Simulation summary

amorphous SiO2 surface with an OH density of 4.1 nm⁻², reaction [C4H9O3P]H* + MoF6 → [C4H9O3P]MoF5* + HF at a full inhibitor layer of butylphosphonic acid (bound by BuPO3H2 + OH* → PC4H10O3* + H2O; 3.4 per nm²), 1.45 nm² cell / optB88-vdW//r²SCAN+rVV10 (remark: not checked against measurements; from a constrained structure, not a true saddle; one patch of a glass that a learned potential made; the products lie above the transition state; the slab has a lower form; the top may be a constrained point on the way into the layer) / transition-state energy (relative to the separated reactants) 0.01 eV
amorphous Al2O3 surface with an OH density of 7.2 nm⁻², reaction Mo(CO)6 → Mo(CO)5* + CO at a full inhibitor layer of benzenethiol (bound by PhSH + OH* → C6H5S* + H2O; 2.7 per nm²), 1.11 nm² cell / optB88-vdW//r²SCAN+rVV10 (remark: not checked against measurements; an unconfirmed saddle; one patch of a glass that a learned potential made; the slab has a lower form) / transition-state energy (relative to the separated reactants) 1.56 eV / activation barrier (from the adsorbed state) 2.64 eV
amorphous Si3N4 with 4.3×10¹⁴ cm⁻² NH2 and 4.3×10¹⁴ cm⁻² NH, reaction [C2H2N3]* + MoCl5 → Cl* + [C2H2N3]MoCl4 at a full inhibitor layer of 1,2,4-triazole (bound by triazole + NH2* → C2H2N3* + NH3; 3.4 per nm²), less one molecule per cell,, 1.16 nm² cell / rev-vdW-DF2//r²SCAN+rVV10 (remark: not checked against measurements; its edge-sharing tetrahedra may be unusually reactive; one patch of a glass that a learned potential made; the slab has a lower form) / transition-state energy (relative to the separated reactants) 0.43 eV / activation barrier (from the adsorbed state) 1.90 eV / reaction energy (from the separated reactants to the adsorbed products) -0.43 eV / reaction energy (from the separated reactants to the separated products) 0.22 eV
amorphous HfO2 surface with an OH density of 6.7 nm⁻², reaction Ru(tmm)(CO)3 → Ru(tmm)(CO)2* + CO (Ru(tmm)(CO)3 = tricarbonyl(trimethylenemethane)ruthenium) at a full inhibitor layer of trimethoxy(propyl)silane (bound by Si(nPr)(OMe)3 + H* → SiC5H13O2* + CH4O; 2.5 per nm²), 1.19 nm² cell / HSE06-D3(BJ)//r²SCAN+rVV10 (remark: not checked against measurements; from a constrained structure, not a true saddle; one patch of a glass that a learned potential made) / transition-state energy (relative to the separated reactants) 4.81 eV / activation barrier (from the adsorbed state) 5.32 eV / shift of the transition-state energy by the inhibitor (inhibited less uninhibited surface, each at its best site) 4.10 eV
bare W(110) surface, reaction Hf(OtBu)4 → Hf(OtBu)3* + OtBu* (Hf(OtBu)4 = tetrakis(tert-butoxo)hafnium) at a full inhibitor layer of 3-hexyne (bound by hexyne → C6H9* + ½ H2; 3.4 per nm²), less one molecule per cell,, 1.48 nm² cell / optB88-vdW//r²SCAN+rVV10 (remark: not checked against measurements) / transition-state energy (relative to the separated reactants) 1.52 eV / shift of the transition-state energy by the inhibitor (inhibited less uninhibited surface, each at its best site) 3.94 eV / reaction energy (from the separated reactants to the adsorbed products) 0.53 eV
bare Ru(0001) surface, reaction HfCl4 → HfCl3* + Cl* at a full inhibitor layer of benzotriazole (bound by benzotriazole → C6H5N3*; 1.9 per nm²), less one molecule per cell,, 1.57 nm² cell / r²SCAN+rVV10 (remark: not checked against measurements) / transition-state energy (relative to the separated reactants) -3.03 eV / activation barrier (from the adsorbed state) 0.07 eV / shift of the transition-state energy by the inhibitor (inhibited less uninhibited surface, each at its best site) -0.21 eV / reaction energy (from the separated reactants to the adsorbed products) -3.07 eV
pristine TiN(100), reaction [C4H9S]* + Ru(PhEt)(Et-chd) → [C4H9S]Ru(PhEt)* + Et-chd (Ru(PhEt)(Et-chd) = (1-ethyl-1,4-cyclohexadiene)(ethylbenzene)ruthenium) at a full inhibitor layer of butanethiol (bound by BuSH → C4H9S* + ½ H2; 5.6 per nm²), 1.78 nm² cell / r²SCAN+rVV10 (remark: not checked against measurements; from a constrained structure, not a true saddle; its electronic state is in doubt; the reference layer relaxed to a lower form) / transition-state energy (relative to the separated reactants) 5.94 eV / activation barrier (from the adsorbed state) 6.46 eV
bare Mo(110) surface, reaction Mo(CO)6 → Mo(CO)6* (between the inhibitors) at a full inhibitor layer of trimethylamine (bound by NMe3 → C3H8N* + ½ H2; 3.3 per nm²), 1.54 nm² cell / optB88-vdW//r²SCAN+rVV10 (remark: not checked against measurements; the top may be a constrained point on the way into the layer) / transition-state energy (relative to the separated reactants) -0.15 eV
bare Cu(111), reaction [C2H3O2]* + AlMe3 → Me* + [C2H3O2]AlMe2* (AlMe3 = trimethylaluminium) at a full inhibitor layer of acetic acid (bound by AcOH → C2H3O2* + ½ H2; 6.7 per nm²), less one molecule per cell,, 1.48 nm² cell / optB88-vdW//r²SCAN+rVV10 (remark: not checked against measurements) / transition-state energy (relative to the separated reactants) -0.34 eV / activation barrier (from the adsorbed state) 0.68 eV / reaction energy (from the separated reactants to the adsorbed products) -2.03 eV
organosilicate glass (SiCOH) with 25% of the bridging O atoms replaced by CH2 (Si32C16O48H32 supercell), reaction Si-O + HF → Si-F + H-O of one molecule with one Si-O bond, lowest found in a search over such bonds / r²SCAN+rVV10 (remark: barely checked against measurements; the glass is a bond-switching model; probably about 0.2 eV too low, to judge by coupled cluster on molecules) / transition-state energy (relative to the free gas and the empty glass) 0.38 eV